First-principles data

Q: What does r²SCAN with semicore states give for an O atom (bonded to 1 In and 2 Ga at 1.83 to 2.07 Å) in amorphous In-Ga oxide (In:Ga = 1:5) (defect-free, quenched sample 5) (remark: such values missed their lab check; a learned potential made the glass)?
A: The nuclear quadrupole coupling constant C_Q of ¹⁷O is 5.49 MHz.

Task: estimate the LAK on r²SCAN geometries result for an O atom (neighbours Ga at 1.88 Å (which has 4 O), Ga at 1.90 Å (3 O), Zn at 2.03 Å (4 O), Ga at 2.21 Å (5 O); 2.71 Å from the defect) at interstitial H (charge -1; as H on metal; nearest metals Ga at 1.5 Å, Ga at 2.7 Å, Ga at 2.8 Å, Ga at 3.2 Å and Zn at 3.4 Å) in amorphous Ga-Zn oxide (Ga:Zn = 5:1) (remark: such values missed their lab check; a learned potential made the glass; usually not the lowest form at this charge).
Answer: nuclear quadrupole coupling constant C_Q of ¹⁷O -2.42 MHz and quadrupolar asymmetry parameter η$_Q$ 0.87

Q: What does r²SCAN give for an O atom (bonded to 4 In; 3.07 Å from the defect) at an O vacancy holding one H (charge +1; as H on metal; the missing O was bonded to 2 In, 1 Ga and 1 Zn; nearest metals Ga at 1.8 Å, Zn at 2.3 Å, In at 2.6 Å, In at 2.9 Å and In at 3.1 Å) in amorphous 3:1:1 indium-gallium-zinc oxide (remark: such values missed their lab check; a learned potential made the glass)?
A: The nuclear quadrupole coupling constant C_Q of ¹⁷O is 2.48 MHz and the quadrupolar asymmetry parameter η$_Q$ is 0.78.

Task: estimate the LAK on r²SCAN geometries result for an O atom (bonded to 1 Ga and 3 Zn at 1.87 to 2.12 Å) in amorphous Ga-Zn oxide (Ga:Zn = 1:5) (defect-free, quenched sample 4) (remark: such values missed their lab check; a learned potential made the glass).
Answer: nuclear quadrupole coupling constant C_Q of ¹⁷O -2.85 MHz

Q: What does r²SCAN with semicore states give for an O atom (bonded to 3 In at 2.01 to 2.18 Å) in amorphous 2:1:1 indium-gallium-zinc oxide (defect-free, quenched sample 8) (remark: such values missed their lab check; a learned potential made the glass)?
A: The nuclear quadrupole coupling constant C_Q of ¹⁷O is 4.29 MHz.

Q: What does LAK on r²SCAN geometries give for an O atom (bonded to 4 In; 2.62 Å from the defect) at an O vacancy holding one H (charge +1; as H on metal; the missing O was bonded to 4 In; nearest metals In at 2.0 Å, In at 2.3 Å, In at 2.4 Å, In at 2.5 Å and In at 3.3 Å) in amorphous indium gallium oxide with an atomic In:Ga ratio of 2:1 (remark: such values missed their lab check; a learned potential made the glass; includes a lasting rearrangement of the glass)?
A: The nuclear quadrupole coupling constant C_Q of ¹⁷O is 1.84 MHz.

Q: What does LAK on r²SCAN geometries give for an O atom (bonded to 1 In and 3 Zn at 1.96 to 2.18 Å) in amorphous indium zinc oxide with an atomic In:Zn ratio of 1:2 (defect-free, quenched sample 4) (remark: such values missed their lab check; a learned potential made the glass)?
A: The nuclear quadrupole coupling constant C_Q of ¹⁷O is -2.01 MHz.

Q: What does r²SCAN give for an O atom (bonded to 2 In and 1 Ga; 2.40 Å from the defect) at an O vacancy (charge +2; the missing O was bonded to 2 Ga; nearest metals Ga at 1.9 Å, Ga at 2.7 Å, Ga at 2.8 Å, In at 2.8 Å and Ga at 3.1 Å) in amorphous In-Ga oxide (In:Ga = 1:2) (remark: such values missed their lab check; a learned potential made the glass)?
A: The nuclear quadrupole coupling constant C_Q of ¹⁷O is 5.16 MHz and the quadrupolar asymmetry parameter η$_Q$ is 0.42.

Task: estimate the HSE06 on r²SCAN geometries result for an O atom (bonded to 4 In; 3.27 Å from the defect) at interstitial H (charge -1; as H on metal; nearest metals Zn at 1.6 Å, Zn at 1.6 Å, In at 2.9 Å, In at 2.9 Å and In at 3.2 Å) in amorphous indium zinc oxide with an atomic In:Zn ratio of 1:1 (remark: such values missed their lab check; a learned potential made the glass; usually not the lowest form at this charge; includes a lasting rearrangement of the glass).
Answer: nuclear quadrupole coupling constant C_Q of ¹⁷O -1.96 MHz

Q: What does LAK on r²SCAN geometries give for an O atom (bonded to 2 Ga and 1 Zn at 1.85 to 1.93 Å) in amorphous Ga-Zn oxide (Ga:Zn = 1:2) (defect-free, quenched sample 6) (remark: such values missed their lab check; a learned potential made the glass)?
A: The nuclear quadrupole coupling constant C_Q of ¹⁷O is 2.46 MHz.

Task: estimate the r²SCAN result for an O atom (bonded to 2 In and 2 Zn; 2.65 Å from the defect) at an O vacancy (charge +2; the missing O was bonded to 2 Ga and 2 Zn; nearest metals Ga at 2.1 Å, Zn at 2.2 Å, Zn at 2.4 Å, Ga at 2.4 Å and Zn at 3.2 Å) in amorphous 2:1:3 indium-gallium-zinc oxide (remark: such values missed their lab check; a learned potential made the glass).
Answer: nuclear quadrupole coupling constant C_Q of ¹⁷O 1.25 MHz and quadrupolar asymmetry parameter η$_Q$ 0.40

Task: estimate the r²SCAN result for an O atom (bonded to 4 In; 3.15 Å from the defect) at interstitial H (charge -1; as H on metal; nearest metals In at 1.8 Å, In at 2.0 Å, Zn at 2.9 Å, Zn at 3.1 Å and In at 3.4 Å) in amorphous indium zinc oxide with an atomic In:Zn ratio of 2:1 (remark: such values missed their lab check; a learned potential made the glass; usually not the lowest form at this charge).
Answer: nuclear quadrupole coupling constant C_Q of ¹⁷O 1.58 MHz and quadrupolar asymmetry parameter η$_Q$ 0.63

Q: What does HSE06 on r²SCAN geometries give for an O atom (neighbours Ga at 1.88 Å (which has 4 O), Ga at 1.89 Å (5 O), Ga at 1.92 Å (4 O); 2.36 Å from the defect) at interstitial H (charge -1; as H on metal; nearest metals Ga at 1.7 Å, Ga at 2.0 Å, In at 3.1 Å, In at 3.1 Å and In at 3.3 Å) in amorphous In-Ga oxide (In:Ga = 1:1) (remark: such values missed their lab check; a learned potential made the glass; usually not the lowest form at this charge)?
A: The nuclear quadrupole coupling constant C_Q of ¹⁷O is 4.73 MHz and the quadrupolar asymmetry parameter η$_Q$ is 0.31.

Task: estimate the r²SCAN result for an O atom (bonded to 1 In and 2 Ga; 3.02 Å from the defect) at an O vacancy holding two H (charge +2; as one H on metal and a hydroxyl; the missing O was bonded to 2 Ga and 1 Zn; nearest metals Ga at 1.7 Å, Zn at 2.1 Å, Ga at 2.9 Å, Ga at 3.1 Å and Zn at 3.3 Å) in amorphous 1:2:1 indium-gallium-zinc oxide (remark: such values missed their lab check; a learned potential made the glass; includes a lasting rearrangement of the glass).
Answer: nuclear quadrupole coupling constant C_Q of ¹⁷O 4.52 MHz and quadrupolar asymmetry parameter η$_Q$ 0.23

Task: estimate the HSE06 on r²SCAN geometries result for an O atom (neighbours Ga at 1.90 Å (which has 4 O), Ga at 1.91 Å (4 O), In at 2.31 Å (7 O), In at 2.63 Å (5 O); 2.82 Å from the defect) at an O vacancy holding two H (charge 0; as two H on metals; the missing O was bonded to 2 In and 2 Zn; nearest metals In at 2.0 Å, Zn at 2.0 Å, Zn at 2.2 Å, In at 2.7 Å and Ga at 3.3 Å) in a-InGaZnO$_4$ obtained at a quenching rate of 3 K ps⁻¹ (remark: such values missed their lab check; a learned potential made the glass; the sign means little, as η is near 1).
Answer: nuclear quadrupole coupling constant C_Q of ¹⁷O 3.56 MHz and quadrupolar asymmetry parameter η$_Q$ 0.95

Task: estimate the r²SCAN with semicore states result for an O atom (bonded to 1 In, 1 Ga and 1 Zn at 1.80 to 2.20 Å) in amorphous In-Ga-Zn oxide (In:Ga:Zn = 1:4:1) (defect-free, quenched sample 6) (remark: such values missed their lab check; a learned potential made the glass).
Answer: nuclear quadrupole coupling constant C_Q of ¹⁷O -3.94 MHz